With r2SCAN+rVV10, we obtain for KSr2SbBr8 (P2/m) an average volume per atom of 36.3 Å³/atom.